Calculated properties

GW (G0W0 from PBE) gives ordered Sc₀.₇₅Al₀.₂₅N (Cmmm) (+1% [001] uniaxial strain) a calculated energy band gap of 1.0 eV. In experiments on unstrained GaP0.5As0.5 (alloy, F-43m), the band gap is 2.05 eV. HSE06@PBE gives Ga2PAs (Pm) (+2.4% biaxial strain in the (010) plane, other dimensions held) a calculated energy band gap of 1.6 eV. CHGNet 0.3.0 (machine-learned potential) predicts that CaV₄O₈ (R-3m) has a volume per atom of 13 Å^3/atom. PBEsol gives orthorhombic magnesium silicon nitride (biaxial ε_∥ = +3%, (010) plane) a m_e* of 0.34 m_0.